Task: estimate the r²SCAN result for Sn₅La₄Ge₂ in P2/m, #10.
Answer: V/N 29 Å³/atom

Task: estimate the r²SCAN0 result for Hf2ZrO6 in I41/amd.
Answer: V/N 14 Å³/atom